gaseous GeMe3(NH2), name: aminotrimethylgermane; ωB97M-V without VV10//ωB97X-D3(BJ) (remark: not checked against measurements); mean static electronic polarisability: 11.8 Å3
gaseous Ta(OEt)3, name: triethoxotantalum; ωB97M-V without VV10//ωB97X-D3(BJ) (remark: not checked against measurements); mean static electronic polarisability: 22.5 Å3
gaseous TiMeF3, name: trifluoro(methyl)titanium; ωB97M-V without VV10//ωB97X-D3(BJ) (remark: not checked against measurements); mean static electronic polarisability: 7.15 Å3
gaseous Ga(C5Me5)Me2, name: dimethyl(pentamethylcyclopentadienyl)gallium; ωB97M-V without VV10//ωB97X-D3(BJ) (remark: not checked against measurements); mean static electronic polarisability: 25.7 Å3
gaseous CF3CH2, name: 2,2,2-trifluoroethyl radical; ωB97M-V without VV10//ωB97X-D3(BJ) (remark: not checked against measurements); mean static electronic polarisability: 4.35 Å3
gaseous ZrCl4(C2H4), name: tetrachloro(ethylene)zirconium; ωB97M-V without VV10//ωB97X-D3(BJ) (remark: not checked against measurements); mean static electronic polarisability: 18.2 Å3
gaseous SiMe(OEt)3, name: triethoxy(methyl)silane; ωB97M-V without VV10//ωB97X-D3(BJ) (remark: not checked against measurements); mean static electronic polarisability: 18.1 Å3
gaseous V(SH)2, name: bis(sulfanyl)vanadium; ωB97M-V without VV10//ωB97X-D3(BJ) (remark: not checked against measurements); mean static electronic polarisability: 12.1 Å3
gaseous ScCl2Br, name: bromodichloroscandium; ωB97M-V without VV10//ωB97X-D3(BJ) (remark: not checked against measurements); mean static electronic polarisability: 12.4 Å3
gaseous ScFCl2, name: dichlorofluoroscandium; ωB97M-V without VV10//ωB97X-D3(BJ) (remark: not checked against measurements); mean static electronic polarisability: 8.83 Å3
gaseous Ir(acac)(chd), name: (acetylacetonato)(1,3-cyclohexadiene)iridium; ωB97M-V without VV10//ωB97X-D3(BJ) (remark: not checked against measurements); mean static electronic polarisability: 26.0 Å3
gaseous IrCl2Br, name: bromodichloroiridium; ωB97M-V without VV10//ωB97X-D3(BJ) (remark: not checked against measurements); mean static electronic polarisability: 14.0 Å3